formula	symmetry	system	functional	remark	mean electron effective mass [electron masses]
MgGaAlSe3Te	P1	-	r²SCAN	doubtful	0.61
CaLi4P2	R-3m	-	LMBJ	-	0.52
BaSrSTe	R3m	-	HSE	-	0.39
Sn3P4	P-43m	-	HSE	-	0.33
SnGeSi4	Cm	-	MS1	doubtful	0.27
thortveitite-type magnesium pyrophosphate	-	-	GGA-PBEsol	-	0.46
C18H10Te2	P2_1/c	-	r2SCAN+D4	-	3.47
lithium aluminum selenide	I-42d	-	DFT-LDA	-	0.39
KScSiSe2S2	P21	-	r²SCAN	doubtful	1.55
ZrPtS4	P2/m	-1% biaxial strain in the (100) plane	r2SCAN+D3(BJ)	-	0.44
Cs2NaNF6	Fm-3m	at 6 GPa	rev-vdW-DF2	-	1.51
Ga2BPAs2	Imm2	-	GGA-PBEsol	doubtful: the gap is so narrow that the bands may be inverted	0.32